Simulation summary

Q: What does r2SCAN+rVV10 give for a C atom (bonded to 3 H and C) of intact adsorbed BuOH on monoclinic ZrO2(-111) hydroxylated to 4.5 bridged OH groups/nm² (adsorbed at a surface density of 0.75 × 10¹⁴ per cm²) (remark: a bond of the surface opens)?
A: The interatomic distance between bonded C and H atoms is 1.09 angstrom, the interatomic distance between bonded C atoms is 1.52 angstrom and the height relative to the topmost heavy atom of the surface before adsorption is 2.3 angstrom.

Task: estimate the r2SCAN+rVV10 result for a C atom (bonded to 3 H and C; one of 2 alike) of intact adsorbed iPrOH on bare Ta(110) (coverage 0.81 per nm²) (remark: at best metastable, as a reacted form is lower).
Answer: interatomic distance between bonded C and H atoms 1.09 angstrom, interatomic distance between bonded C atoms 1.51 angstrom and height relative to the topmost heavy atom of the surface before adsorption 3.9 angstrom